Computed values

Compound  System  Theory  Remark  Result
clean Cu(111)  band of the N-C stretch of C bonded to two C and N (mixed with the skeletal bend at C bonded to two C and N; C-C stretch of CH bonded to two C; one mode per cell) at the reacting site after the step aniline → NHPh* + H* (aniline dissociates at a bond to H), cell area 0.9 nm²  PBEsol  such values missed their lab check in r2SCAN+rVV10; the product may have lower forms  harmonic wavenumber 1224 cm-1
Pca2₁ HfO$_2$  in-plane cell vectors of the polar phase's (101) plane scaled by -1% biaxial strain, own orientation of lowest energy  r2SCAN+rVV10  not checked against measurements  shortest edge of the pseudocubic cell 4.968 Å; middle edge of the pseudocubic cell 5.039 Å; longest edge of the pseudocubic cell 5.229 Å
amorphous Si$_3$N$_4$ film surface with NH$_2$ and NH site densities of 4.3 and 4.3 nm⁻², respectively  MoF6 adsorbed on a full inhibitor layer of acetic acid (bound by AcOH + NH2* → C2H3O2* + NH3; 4.3 per nm²), supercell area 1.16 nm², p$_{gas}$ = 10 Pa  transition-state theory on optB88-vdW//r2SCAN+rVV10  not checked against measurements; one patch of a glass that a learned potential made; the slab has a lower form; with estimated vibrations  log10 of the equilibrium fractional coverage by the intact molecule, ignoring reactions (400 °C) -7.0
Ce-alloyed polar Pca2₁ Hf$_{0.5}$Zr$_{0.5}$O$_2$ with Ce on 6.25% of cation sites  biaxially strained (0%) (111) film, single Hf$_{15}$Zr$_{15}$Ce$_2$O$_{64}$ SQS, coherent polarization reversal, O-crossing path through Pbcm (cation planes traversed)  r²SCAN  the same calculation in r2SCAN+rVV10 missed its lab check; real films switch at far lower fields  intrinsic coercive field from the path's steepest slope (forward) 16.0 MV/cm; intrinsic coercive field from the path's steepest slope (backward) 16.2 MV/cm